DFT results

MgHgZn2Se4 (I-4) by HSE06+D3 → net magnetic moment 0.00 μB per atom
orthorhombic La₃P₄Rh₄ (Immm) by r2SCAN → net magnetic moment 0.00 μB per atom